| formula | space group | method | remark | energy of formation [eV per atom] |
|---|---|---|---|---|
| Mg3ZnS4 | P4/mmm | WC | doubtful: it includes the strain energy of another functional's geometry | -1.27 |